First-principles data

C6H2F4O2 in P21/c, no. 14 (1 GPa) was studied in HSE06+D3, where its calculated Eg equals 4.33 eV. Within GGA-PBEsol, BiGaCl6 in R-3 is found to have a calculated Eg of 2.46 eV. Cr3 Cu2 Sb1 Se8 in R-3m, no. 166 (parallel spins) was studied in HSE12s, where its calculated Eg equals 0.00 eV. La3YLu2O9 in P3m1 (+1.5% uniaxial strain along [0001], other dimensions held) was studied in PBE0, where its calculated Eg equals 6.08 eV.